DFT results

PBE predicts that beta-MnO$_{2}$ has a shear elastic modulus of 103 GPa and a Young's modulus E of 269 GPa. PBE gives Co$_{2}$MnS$_{6}$ in P2$_{1}$/c a shear elastic modulus of 94 GPa and a Young's modulus E of 227 GPa. r2SCAN gives Zr3Ni2Be4 in C2/m a shear elastic modulus of 56 GPa and a Young's modulus E of 148 GPa. r2SCAN+rVV10 predicts that Tl$_{2}$Te in P$\bar{3}$m1 has a shear elastic modulus of 12 GPa and a Young's modulus E of 30.6 GPa. r2SCAN predicts that W$_{2}$Ir$_{6}$B in P$\bar{3}$m1 has a shear elastic modulus of 86 GPa and a Young's modulus E of 238 GPa. r2SCAN+rVV10 predicts that Sc$_{2}$CF$_{2}$ in R$\bar{3}$m has a shear elastic modulus of 40.9 GPa and a Young's modulus E of 101 GPa. r2SCAN gives NbFeGe in Pnma a shear elastic modulus of 84 GPa and a Young's modulus E of 216 GPa. r2SCAN gives SrCa2BiN in P4/mmm a shear elastic modulus of 46.7 GPa and a Young's modulus E of 109 GPa.